Simulation summary

When an N atom (bonded to 3 H, and to Co of the surface) of intact adsorbed NH3 on clean (0001) surface of cobalt (θ = 1.19 nm⁻²) is calculated with RPBE ΔSCF on r2SCAN+rVV10 geometries, the binding energy of the N 1s photoemission line (zero at the Fermi level, calibrated using one measured line) is 399.98 eV.
When the β-hydrogen elimination Ru(C2H5)Cp(CO)2* → Ru(C2H4)Cp(CO)2* + H* over Ru(0001) precovered with 7.5 CO per nm² (1.59 nm² surface supercell) is calculated with harmonic transition-state theory on rev-vdW-DF2 (remark: this method missed its lab check on clean surfaces' barriers; may be too fast, as any rise to the separated fragments isn't counted), the log10 k_fwd (s⁻¹) at 200 °C is 4.3, the log10 k_fwd (s⁻¹) at 300 °C is 5.8, the log10 k_fwd (s⁻¹) at 400 °C is 6.9 and the log10 of the reactive sticking probability at 300 °C, assuming no blocking by the layer is 0.0.